Computed values

According to r²SCAN, TaRhPd$_{6}$ (space group I4/mmm, #139) has a bulk elastic modulus of 206 GPa.
According to r²SCAN, YMoB$_{3}$ (space group P2$_{1}$/m, #11) has a bulk elastic modulus of 204 GPa.
At the r2SCAN+rVV10 level, HgIn$_{4}$Te$_{3}$ (space group Pmn2$_{1}$, #31) shows a bulk elastic modulus of 31 GPa.
According to r²SCAN, SrCaSn (space group Pnma) has a bulk elastic modulus of 32 GPa.
According to r2SCAN+rVV10, Y$_{8}$Bi$_{3}$SbTe$_{4}$ (space group R$\bar{3}$m, #166) has a bulk elastic modulus of 64 GPa.
At the r2SCAN+rVV10 level, lead(IV) fluoride (space group I4/mmm, #139) shows a bulk elastic modulus of 50 GPa.
According to r²SCAN, Y$_{2}$TiNbSi$_{2}$ (space group P$\bar{4}$m2, #115) has a bulk elastic modulus of 99 GPa.
At the r²SCAN level, BaMo3O10 (space group P21/c) shows a bulk elastic modulus of 51 GPa.